Simulation summary

CuAu-ordered Ga₂PAs / PBE0 / calculated band gap: 2.6 eV [lab value: GaP0.5As0.5 (alloy, F-43m): band gap = 2.05 eV]
VW2MoS8 (P3m1) / PBE+D3(BJ) / near-Fermi-level density of states (DOS, window half-width ≈ 0.4 eV): 0.154 states/eV per atom / spin polarization near the Fermi level: -23.52 % / maximum local spin moment: 0.718 μB
IrRhPt₆ intermetallic (P6̄m2, #187) / vdW-DF-cx / calculated band gap: 0.0 eV
MgCdSn2O6 (R3), +2% biaxial strain in the (0001) plane / HSE06@PBE / calculated band gap: 2.8 eV
AsPN₂Cl₄ (Cm, #8), [010] axis strained uniaxially by +4.5% / PBE+D3(BJ) / total energy per atom referenced to zero strain: 1.211 meV per atom / uniaxial stress (+ tensile, − compressive): 0.454 GPa
RbZnScN₂ (rubidium zinc scandium nitride) (P4̄m2, #115) / GGA-PBE / E_f: -0.6 eV atom⁻¹
Sn (Fm-3m) / revPBE+D3(BJ) / near-Fermi-level density of states (DOS, window half-width ≈ 0.2 eV): 0.513 states/eV per atom / mean Fermi velocity ⟨vF⟩: 15.59 10⁵ m/s / elastic constant C11: 53.95 GPa / elastic constant C12: 54.71 GPa / elastic constant C44: 18.34 GPa
Fe₂RuPd intermetallic (Pmmm, #47) / RPBE / calculated band gap: 0.0 eV